Q: What does vdW-DF2 give for rhombohedral MgScCo3Ni (R3m) (remark: doubtful: it includes the strain energy of another functional's geometry)?
A: The energy of mixing ΔE_mix (reference states: MgScNi4 and MgScCo4, both in space group F-43m) is 5.108 meV per atom.